HSE06 (relaxed in HSE06) gives V_O in a-In-Ga-O (In:Ga = 3:1) (sample #6, 180 atoms) (remark: a learned potential made the glass; not checked against measurements; corrected for the glass's own relaxation) a macroscopic migration barrier, highest saddle on the easiest long-range path minus deepest-site energy, q = +2 of 1.29 eV.

HSE06 (relaxed in HSE06) predicts that H at an interstitial site in amorphous In-Zn oxide (In:Zn = 5:1 at. ratio) (sample #7, 174 atoms) (remark: a learned potential made the glass; the activation energy is too high, to judge by measurements) has a macroscopic migration barrier, highest saddle on the easiest long-range path minus deepest-site energy, q = +1 of 1.34 eV.

DD-PBE0 predicts that H at an interstitial site in amorphous In-Ga oxide (In:Ga = 1:2 at. ratio) (sample #7, 180 atoms) (remark: a learned potential made the glass; the activation energy is too high, to judge by measurements) has a macroscopic migration barrier, highest saddle on the easiest long-range path minus deepest-site energy, q = +1 of 1.35 eV.

DFT-r2SCAN predicts that H at an interstitial site in amorphous In-Ga oxide (In:Ga = 2:1 at. ratio) (sample #3, 180 atoms) (remark: a learned potential made the glass; the activation energy is too high, to judge by measurements) has a macroscopic migration barrier, highest saddle on the easiest long-range path minus deepest-site energy, q = +1 of 1.48 eV.

DD-PBE0 predicts that O-vacancy defect in a-In-Ga-Zn-O of metal composition In:Ga:Zn = 1:1:2 (atomic) (sample #8, 162 atoms) (remark: a learned potential made the glass; not checked against measurements; corrected for the glass's own relaxation) has a macroscopic migration barrier, highest saddle on the easiest long-range path minus deepest-site energy, q = +2 of 1.31 eV.

HISS gives H at an interstitial site in amorphous In-W oxide (In:W = 14:1 at. ratio) (sample #1, 156 atoms) (remark: a learned potential made the glass; the activation energy is too high, to judge by measurements) a macroscopic migration barrier, highest saddle on the easiest long-range path minus deepest-site energy, q = +1 of 1.62 eV.

DFT-HSE06 predicts that low-density a-InGaZnO4 containing one V_O, ρ = 4.75 g cm⁻³ (sample #5, 168 atoms) (remark: a learned potential made the glass; not checked against measurements; corrected for the glass's own relaxation) has a macroscopic migration barrier, highest saddle on the easiest long-range path minus deepest-site energy, q = +2 of 1.47 eV.

DFT-HSE06 gives V_O in a-In-Ga-O (In:Ga = 1:1) (sample #8, 180 atoms) (remark: a learned potential made the glass; not checked against measurements) a macroscopic migration barrier, highest saddle on the easiest long-range path minus deepest-site energy, q = +2 of 1.72 eV.

DFT-HSE06 predicts that H at an interstitial site in amorphous Ga-Zn oxide (Ga:Zn = 1:5 at. ratio) (sample #4, 150 atoms) (remark: a learned potential made the glass; the activation energy is too high, to judge by measurements) has a macroscopic migration barrier, highest saddle on the easiest long-range path minus deepest-site energy, q = +1 of 1.03 eV.

HISS gives interstitial H in a non-crystalline In-Ga-Zn mixed oxide (In:Ga:Zn = 10:1:1 by moles of metal) (sample #6, 177 atoms) (remark: a learned potential made the glass; the activation energy is too high, to judge by measurements) a macroscopic migration barrier, highest saddle on the easiest long-range path minus deepest-site energy, q = +1 of 1.83 eV.

HISS gives interstitial H in amorphous In-Ga-Zn oxide (In:Ga:Zn = 4:1:1) (174-atom sample no. 1) (remark: a learned potential made the glass; the activation energy is too high, to judge by measurements) a macroscopic migration barrier, highest saddle on the easiest long-range path minus deepest-site energy, q = +1 of 1.88 eV.

DFT-r2SCAN gives interstitial H in a non-crystalline In-Ga-Zn mixed oxide (In:Ga:Zn = 4:2:3 by moles of metal) (sample #3, 168 atoms) (remark: a learned potential made the glass; the activation energy is too high, to judge by measurements; corrected for the glass's own relaxation) a macroscopic migration barrier, highest saddle on the easiest long-range path minus deepest-site energy, q = +1 of 1.41 eV.